Simulation summary

We ran DFT-r2SCAN on BaCe2CoN4 [Cmcm] and found that its hole effective mass along a is 2.0 mₑ and its hole effective mass along c is 5.0 mₑ. When kamchatkite ClCu3KO9S2 [Pnma] is calculated with DFT-r2SCAN, the hole effective mass along c is 18 mₑ, the hole effective mass along a is 20 mₑ and the m_h* along b is 30 mₑ. We ran DFT-r2SCAN on Na3Sc2Se6Y [C2/m] and found that its hole effective mass along a is 0.46 mₑ, its m_h* along b is 0.47 mₑ and its hole effective mass m_h* normal to the (001) plane is 4.2 mₑ. When Br6PbTlV [P312] is calculated with r2SCAN+U+rVV10, the in-plane (ab) hole effective mass is 4.9 mₑ and the hole effective mass along c is 2.2 mₑ. When Br6GaIn3Na2 [C2/m] is calculated with r2SCAN+rVV10, the hole effective mass along c is 0.30 mₑ, the m_h* along b is 0.31 mₑ and the hole effective mass along a* is 5.7 mₑ. When Sc3O3Se [R-3] is calculated with DFT-r2SCAN, the in-plane (ab) hole effective mass is 2.6 mₑ and the hole effective mass along c is 9.2 mₑ. We ran r2SCAN+rVV10 on C12H13N3S [P-1] and found that its m_h* at 3° from [011] is 6.0 mₑ and its hole effective mass at 8° from the normal to the bc plane is 35 mₑ. We ran r2SCAN+rVV10 on Br8Cd2Cs3Rb [P-3m1] and found that its in-plane (ab) hole effective mass is 2.9 mₑ and its hole effective mass along c is 12 mₑ. When CrMo2O8Tl [Pnma] is calculated with r2SCAN+U, the hole effective mass along a is 20 mₑ. We ran r2SCAN+rVV10 on Ba3SeTe2 [Immm] and found that its hole effective mass along a is 0.54 mₑ, its hole effective mass along c is 0.80 mₑ and its m_h* along b is 0.82 mₑ. When Cu2Na3O4 [P2_1/c] is calculated with DFT-r2SCAN, the m_h* along b is 2.1 mₑ. When AsCl6KMn [P312] is calculated with r2SCAN+U+rVV10, the in-plane (ab) hole effective mass is 22 mₑ and the hole effective mass along c is 41 mₑ. When Cd3O2 [Cc] is calculated with DFT-r2SCAN, the hole effective mass at 9 degrees from the direction perpendicular to the ab plane is 0.26 mₑ, the effective mass of holes at 9° to the a-axis is 0.88 mₑ and the m_h* along b is 2.1 mₑ. When Mn3TiO8 [R-3m] is calculated with r2SCAN+U+rVV10, the in-plane (ab) hole effective mass is 3.1 mₑ and the hole effective mass along c is 4.6 mₑ. We ran r2SCAN+U+rVV10 on Br6CsSrTi [P1] and found that its hole effective mass at 20° from the normal to the bc plane is 5.2 mₑ, its hole effective mass at 11 degrees from the direction perpendicular to the ab plane is 7.2 mₑ and its hole effective mass at 17° from the b axis is 8.6 mₑ. When Pu2S6TiTl3 [C2/m] is calculated with DFT-r2SCAN, the m_h* at 7° from [101] is 3.6 mₑ, the m_h* along b is 5.5 mₑ and the effective hole mass m_h parallel to [10−1] is 14 mₑ. When C16H32N6NiO14 [P-1] is calculated with r2SCAN+rVV10, the hole effective mass at 7 degrees from the direction perpendicular to the ab plane is 36 mₑ. We ran r2SCAN+rVV10 on NpRb2S6Y2 [C2/m] and found that its hole effective mass along a is 3.5 mₑ and its m_h* along b is 38 mₑ. When AgCl3RbTl [P2_1/m] is calculated with r2SCAN+rVV10, the hole band mass in a direction inclined at 5° to [001] is 2.2 mₑ, the m_h* along b is 4.6 mₑ and the hole effective mass at 5° from the normal to the bc plane is 14 mₑ. When Tl3Mg2MnCl9 [P-3m1] is calculated with r2SCAN+U+rVV10, the in-plane (ab) hole effective mass is 1.7 mₑ and the hole effective mass along c is 8.1 mₑ. We ran DFT-r2SCAN on Ni5Sn5Ta4 [I-4] and found that its in-plane (ab) hole effective mass is 2.9 mₑ and its hole effective mass along c is 0.92 mₑ. When C2H6N2O [P2_12_12_1] is calculated with r2SCAN+rVV10, the m_h* along b is 2.6 mₑ, the hole effective mass along a is 6.0 mₑ and the hole effective mass along c is 40 mₑ. We ran r2SCAN+U on MgO9V4 [P4/n] and found that its in-plane (ab) hole effective mass is 18 mₑ and its hole effective mass along c is 42 mₑ. When F8GeNi2 [C2/m] is calculated with r2SCAN+U, the hole effective mass along a is 12 mₑ and the m_h* along b is 20 mₑ.